{"compound": "the gas-phase reaction ZnCl2 + H2S → ZnCl(SH) + HCl", "method": "PBE0-D3(BJ)", "remark": "not checked against measurements; the saddle lies below the separated products; the barrier from the reactants' complex may be much higher", "ΔH^‡ at 298 K for one step, referenced to isolated reactants [kJ mol⁻¹]": 15.4, "activation entropy ΔS‡ at 298 K and 1 bar, elementary step, referenced to the isolated reactants [J/(mol K)]": -124}
{"compound": "gaseous ZrF4(py)", "system": "name: tetrafluoro(pyridine)zirconium", "method": "ωB97M-V//ωB97X-D3(BJ)", "cation relaxation energy, E(relaxed) − E(at neutral geometry), for a cation in loosely bound fragments [eV]": -0.54, "energy change on structural relaxation of the anion after vertical electron attachment [eV]": -0.54}
{"compound": "free-standing (001) slab of monoclinic (P21/c) Hf0.5Zr0.5O2 with 6 cation layers", "system": "layer-by-layer Hf/Zr alternation, 1 O-to-NH substitution(s) per surface in a 27 Å² cell", "method": "PBEsol on r2SCAN+rVV10 geometries", "remark": "not checked against measurements; sensitive to the arrangement of H", "size of the vacuum-level shift from one face to the other [eV]": 0.12}
{"compound": "aqueous-phase reaction of H2O with the hydrogen-terminated Si10 cage that cleaves the SiF2-Si bond at an edge site representing the (100) surface", "system": "3 additional explicit water molecules, pure water, associative mechanism", "method": "PBE0-D3(BJ)/SMD//B3LYP-D4", "remark": "this method missed its lab check", "G_rel of the product complex (25 °C, reference: infinitely separated reactants) [kJ mol⁻¹]": -59.4}
{"compound": "gaseous Mo2(O2CCF3)4 in the saturated vapor over solid Mo2(O2CCF3)4", "system": "P-1 phase, molecular solid, 1 formula unit in each primitive cell", "method": "PBE0-D4//rev-vdW-DF2", "remark": "the same calculation in rev-vdW-DF2 missed its lab check on differences between like compounds; melting and decomposition are ignored; this method overstates metal-organics' vapor pressures, on average over tenfold; a very soft mode may overstate the entropy and pressure", "mole fraction in the saturated vapor at a total pressure of 1 Torr": 1}
{"compound": "gas-phase dissociation SnMeEt⁻ → SnEt⁻ + CH3", "method": "ωB97M-V//ωB97X-D3(BJ)", "remark": "not checked against measurements", "dissociation energy (T = 0 K) [eV]": 2.26}
{"compound": "Ruddlesden-Popper Sr4Ti3O10 with 1 La_Sr + 1 Al_Ti in a supercell of 2 formula units", "system": "lowest arrangement found, stress-free, space group C2, the ideal Ruddlesden-Popper cell's axes a ≤ b", "method": "PBEsol on r2SCAN+rVV10 geometries", "remark": "not checked against measurements", "average titanium Born charge along a [e]": 6.80, "⟨Z*bb⟩ of Ti [e]": 6.62, "Born effective charge along c averaged over all Ti ions [e]": 5.74, "average aluminum Born charge along a [e]": 3.83, "⟨Z*bb⟩ of Al [e]": 3.86, "Born effective charge along c averaged over all Al ions [e]": 3.54}
{"compound": "reaction Ru(CO)3(OH2)(g) → Ru(CO)3(g) + H2O(g)", "method": "B2GP-PLYP-D3(BJ)//ωB97X-D3(BJ)", "remark": "not checked against measurements", "ΔE_diss(0 K) [eV]": 1.03}